DFT-r2SCAN predicts that SrPtSeO6 (space group P312) has a mass per unit volume of 6.351 g/cc, an average nearest-neighbor distance ⟨d_NN⟩ of 1.917 Å, a cell parameter a of 5.065 Å, a lattice parameter c of 5.387 Å and a mean bond length between the Se site and its 6 nearest neighbours of 1.821 Å. DFT-r2SCAN gives RuCu4Al5 (space group P4/mmm, #123) a mass per unit volume of 6.248 g/cc, an average nearest-neighbor distance ⟨d_NN⟩ of 2.551 Å, a cell parameter a of 3.025 Å, a lattice parameter c of 14.24 Å and a mean bond length between the Cu site and its 14 nearest neighbours of 2.742 Å. r²SCAN+D3(BJ) gives V4I5Br3 (space group Cm) (remark: not the ground state) a mass per unit volume of 4.958 g/cc, an average nearest-neighbor distance ⟨d_NN⟩ of 2.731 Å, a cell parameter a of 13.74 Å, a unit cell dimension b of 7.968 Å, a lattice parameter c of 6.597 Å and an angle between the a and c axes of the conventional cell of 91.80 °. r²SCAN+D3(BJ) predicts that Ag3Ga3S3Te2Se (space group P31m, #157) has a mass per unit volume of 5.540 g/cc, an average nearest-neighbor distance ⟨d_NN⟩ of 2.450 Å, a cell parameter a of 6.499 Å, a lattice parameter c of 7.893 Å and a mean bond length between the Ag site and its 4 nearest neighbours of 2.598 Å. DFT-r2SCAN predicts that Ru2Cu3 (space group I4/mmm, #139) has a mass per unit volume of 10.47 g/cc, an average nearest-neighbor distance ⟨d_NN⟩ of 2.540 Å, a cell parameter a of 2.540 Å, a lattice parameter c of 19.30 Å and a mean bond length between the Cu site and its 14 nearest neighbours of 2.738 Å. DFT-r2SCAN gives PtZn (space group P4/nmm) a mass per unit volume of 14.78 g/cc, an average nearest-neighbor distance ⟨d_NN⟩ of 2.572 Å, a cell parameter a of 3.259 Å, a lattice parameter c of 5.510 Å and a mean bond length between the Zn site and its 12 nearest neighbours of 2.776 Å. DFT-r2SCAN gives Cu2ZnGeSe2STe (space group P1, #1) a mass per unit volume of 5.453 g/cc, an average nearest-neighbor distance ⟨d_NN⟩ of 2.358 Å, a cell parameter a of 5.616 Å, a unit cell dimension b of 5.619 Å, a lattice parameter c of 6.854 Å and a S–neighbour distance averaged over the 4 closest atoms of 2.307 Å. DFT-r2SCAN predicts that CaBeSe2 (space group Cm, #8) has a mass per unit volume of 3.697 g/cc, an average nearest-neighbor distance ⟨d_NN⟩ of 2.336 Å, a cell parameter a of 14.47 Å, a unit cell dimension b of 3.893 Å, a lattice parameter c of 6.760 Å and an angle between the a and c axes of the conventional cell of 102.2 °.